DFT results

## wurtzite AlN with Ca on 8.33% of the cation sites and Ti on 8.33% of the cation sites, (0001) film at +3% biaxial strain, one quasi-random Al40Ca4Ti4N48 cell, uniform polarization reversal through the layered hexagonal structure
r2SCAN+rVV10 results
mean travel of the anions relative to the cations: 1.012 Å
effective charge of an anion over its travel: -3.12 e